Computed values

With hybrid DFT (HSE06), we obtain for the (001) facet of triclinic Tl3SbS4 (P-1, no. 2) (outermost layer Tl, subsurface S, from the bulk band edges) an ionization energy of 5.2 eV.
With DFT (r2SCAN), we obtain for a random alloy of Zr0.938V0.062O2 (P21/c) a mixing enthalpy of 14.1 meV/atom, an enthalpic interaction parameter of 0.722 eV per shared site, a net spin moment ms of 0.02 μB/atom, a theoretical density of 5.72 g cm⁻³ and an excess volume relative to Vegard's law of 0.5 %.
With r2SCAN+rVV10 with HSE06 band edges, we obtain for Se vacancy in Ge2SeS (Pmc21) (in the growth that favours it most) a ΔHf (EF = E_VBM + Eg/2) of 1.73 eV.
With r2SCAN with HSE06 band edges, we obtain for interstitial K (K_{i}) in tetragonal MgK2H4 (I4/mmm, no. 139) (in equilibrium with the phases into which the crystal would decompose) a ΔHf (EF = E_VBM + Eg/2) of 1.57 eV.